DFT results

At the GGA-PBE level, Si6C5Ge in #8 (+1.5% shear strain between [100] and [010]) shows a mean distance to the nearest neighbour of 1.931 Å, a shortest distance from Si to its first shell of neighbours of 1.859 Å and a longest distance from Si to its first shell of neighbours of 2.029 Å.
At the GGA-PBE level, Ir5CoAl6 in #65 (-2% uniaxial strain along [100]) shows a density of states within about 0.4 eV of the Fermi level of 0.259 states/eV per atom, a spin polarisation near the Fermi level of 23.50 %, a largest spin moment on one atom of 0.614 μB, an energy relative to the unstrained cell of 5.155 meV/atom and a uniaxial stress, positive in tension of -5.989 GPa.
At the MS2 level, Y2ScInN4 in #119 shows a volume of 13 Å³ per atom.
According to PET-MAD-S 1.6 (machine-learned potential), SiGe3 in #115 has a volume of 22 Å³ per atom.
At the r2SCAN meta-GGA level, CuIn5Se8 in #216 shows a lattice constant a of 11.27 Å, a density of 5.898 g/cm³ and a mean distance to the nearest neighbour of 2.596 Å.
At the GFN1-xTB (tight binding) level, β-tin elemental silicon shows a density of states within about 0.2 eV of the Fermi level of 0.533 states/eV per atom, a mean Fermi velocity of 8.090 10⁵ m/s, a shear modulus (Hill average) of 67.15 GPa, a Young's modulus (Hill average) of 169.7 GPa, an energy relative to the diamond structure of 398.9 meV/atom and a Poisson's ratio (Hill average) of 0.264. In experiments on Si (Fd-3m), the shear modulus is 66.2 GPa. In experiments on Si (diamond cubic, Fd-3m), the Poisson's ratio is 0.28 (300 K, (100) orientation). In experiments on Si (phase not stated), the Young's modulus is 170 GPa (polycrystal, 298 K, polysilicon, uncertainty 10 GPa).
According to GGA-PBEsol, TiSiO4 (titanium orthosilicate) in #109 (+1.5% biaxial strain in the (100) plane, other dimensions held) has a hole mass (harmonic mean over directions) of 1.631 m_e.
At the GGA-PBEsol level, La6MgInC2 in #123 shows a formation energy of -0.2 eV per atom.
According to HSE06@PBE, chalcopyrite AgGaS2 in I-42d (started as I-42d) has a theoretical smallest direct gap of 2.168 eV. As measured, AgGaS2 (I-42d) has a band gap of 2.64 eV (chalcopyrite).
At the HSEsol level, La2CoAlO6 in P4/mmm (remark: doubtful) shows a largest spin moment on one atom of 0.006 μB.
According to BLYP, wurtzite AlP in P63mc (-2% uniaxial strain along [1-100]) (remark: without LO-TO splitting) has a highest zone-center phonon of 422 cm⁻¹.
At the GLLB-SC level, Ge2SbAsTe5 in #156 shows an electron effective mass of 0.09 electron masses.